When a niobium dopant on a titanium site (Nb_Ti) in TiO₂ (space group Pnma) (substituted fraction x = 1/8) is calculated with PBEsol, the unit-cell parameter a is 6.020 Å, the lattice constant b is 3.806 Å, the lattice parameter c is 8.871 Å, the average of the 5 shortest interatomic distances from the doping site is 1.923 Å and the per-atom volume change ΔV/V_0 is 2.717 %.
We ran r²SCAN on Pb₃SSeTe (space group P3m1) and found that its unit-cell parameter a is 4.404 Å and its lattice parameter c is 10.78 Å.